Compound & Space group & Method & Remark & Calculated band gap [eV] \\
\hline
Dy₂MgHfO₆ & P2₁/c & DD-RSH-CAM & 4f levels left out & 7.83 \\
BePdI₄ & Ibam & HSE06 hybrid DFT & - & 2.14 \\
CoSbSe & Pbca & G0W0 with spin-orbit coupling & - & 0.78 \\
AgIn₁₅Sn₁₆O₅₆ & R3̄m & HSE06 hybrid DFT & - & 0.76 \\
MgBe2Te3 & Cmc21 & HSE06 hybrid DFT & - & 3.15 \\
Ba₂(PO₄)I & I4/mcm & r²SCAN+rVV10 & - & 3.81 \\
Zr(TeO3)2 & P21/c & HSE06 hybrid DFT & - & 4.99 \\
MgHfTe₃ & R3̄ & r²SCAN+rVV10 & - & 0.73 \\